crystal & case & functional & remark & result \\
\hline
gaseous SnCpMe3 & name: (cyclopentadienyl)trimethyltin & G0W0@ωB97X-D3(BJ)//ωB97X-D3(BJ) & not checked against measurements & binding energy of occupied level 8, counted from the highest, with levels of like energy grouped 14.2 eV; binding energy of occupied level 9, counted from the highest, with levels of like energy grouped 15.2 eV; binding energy of occupied level 10, counted from the highest, with levels of like energy grouped 17.0 eV; binding energy of occupied level 11, counted from the highest, with levels of like energy grouped 17.6 eV; binding energy of occupied level 12, counted from the highest, with levels of like energy grouped 21.8 eV; binding energy of occupied level 13, counted from the highest, with levels of like energy grouped 21.9 eV \\
gaseous GaF2(NH2) & name: amidodifluorogallium & G0W0@ωB97X-D3(BJ)//ωB97X-D3(BJ) & not checked against measurements & binding energy of occupied level 8, counted from the highest, with levels of like energy grouped 17.6 eV; binding energy of occupied level 9, counted from the highest, with levels of like energy grouped 26.8 eV; binding energy of occupied level 10, counted from the highest, with levels of like energy grouped 27.9 eV; binding energy of occupied level 11, counted from the highest, with levels of like energy grouped 28.4 eV; binding energy of occupied level 12, counted from the highest, with levels of like energy grouped 36.0 eV \\
gaseous GaMe2(NMe2) & name: (dimethylamido)dimethylgallium & G0W0@ωB97X-D3(BJ)//ωB97X-D3(BJ) & not checked against measurements & binding energy of occupied level 8, counted from the highest, with levels of like energy grouped 15.2 eV; binding energy of occupied level 9, counted from the highest, with levels of like energy grouped 16.0 eV; binding energy of occupied level 10, counted from the highest, with levels of like energy grouped 19.8 eV; binding energy of occupied level 11, counted from the highest, with levels of like energy grouped 21.8 eV; binding energy of occupied level 12, counted from the highest, with levels of like energy grouped 22.6 eV; binding energy of occupied level 13, counted from the highest, with levels of like energy grouped 25.2 eV \\
gaseous SiH3(CF3) & name: (trifluoromethyl)silane & G0W0@ωB97X-D3(BJ)//ωB97X-D3(BJ) & not checked against measurements & binding energy of occupied level 8, counted from the highest, with levels of like energy grouped 20.5 eV; binding energy of occupied level 9, counted from the highest, with levels of like energy grouped 23.5 eV; binding energy of occupied level 10, counted from the highest, with levels of like energy grouped 38.0 eV; binding energy of occupied level 11, counted from the highest, with levels of like energy grouped 40.6 eV \\